DFT results

Q: What does vdW-DF2 give for MAX-phase Ti2GeC?
A: The volume is 14.3 Å³/atom.

Task: estimate the DFT-r2SCAN result for CuIr3 (space group Cmmm) (uniaxial ε_[100] = +2.4%, ε_⊥ = 0).
Answer: density of states within about 0.2 eV of the Fermi level 1.516 states/eV per atom, mean Fermi velocity 3.178 10⁵ m/s, energy relative to the unstrained cell 11.13 meV/atom and uniaxial stress, positive in tension 10.57 GPa

Task: estimate the MGGAC result for ScIn2N3 (space group P3m1) (remark: doubtful).
Answer: hole mass (harmonic mean over directions) 0.767 m_e

Q: What does optB88-vdW give for IrZnCuGa (space group F-43m)?
A: The density of states within about 0.2 eV of the Fermi level is 0.397 states/eV per atom and the mean Fermi velocity is 8.022 10⁵ m/s.